Computed values

A-site-ordered perovskite YCu3Mn4O12 (Im-3) was studied in r2SCAN+U, where its interband ε2 (0.5 eV) equals 4.4, its interband ε2 (0.75 eV) equals 2.1, its interband ε2 (1 eV) equals 1.5, its interband ε2 (1.25 eV) equals 1.4, its interband ε2 (1.5 eV) equals 1.5 and its interband ε2 (2 eV) equals 3.8.

tetragonal W-Pd-Ag compound WPd5Ag2 (I4/mmm, No. 139) was studied in r2SCAN, where its interband ε2 (0.5 eV) equals 61, its interband ε2 (0.75 eV) equals 25, its interband ε2 (1 eV) equals 38, its interband ε2 (1.25 eV) equals 44, its interband ε2 (1.5 eV) equals 43 and its interband ε2 (2 eV) equals 36.

Within r2SCAN+rVV10 shifted to the HSE06 gap, orthorhombic potassium lithium plutonium selenide (KLiPuSe3) (Cmcm, No. 63) is found to have a calculated onset above band gap of 0.57 eV, an onset of direct absorption at 10 per μm of 1.65 eV, a direct absorption at 589 nm of 20 per μm and an efficiency of an ideal solar cell 0.5 μm thick by direct absorption of 17.9 %.

monoclinic LiCrGeTe3 (P2_1/m, No. 11) was studied in r2SCAN+rVV10, where its mean electron effective mass equals 0.95 electron masses.